Calculated properties

TlLaO3 [P63cm]
functional: r²SCAN
density: 7.83 g/cm³
energy above competing phases: -33 meV/atom
cohesive energy: 5.19 eV/atom

RbHf4Ta2N9 [Cmcm]
functional: r²SCAN
density: 8.24 g/cm³
energy above competing phases: 41 meV/atom
cohesive energy: 6.87 eV/atom